Simulation summary

Task: estimate the vdW-DF2 result for C2H5SH adsorbed on bare Nb(110) (0.81 intact molecules per nm²) (remark: at best metastable, as a reacted form is lower in r2SCAN+rVV10).
Answer: shortest S(adsorbate)-Nb(surface) bond length 2.62 angstrom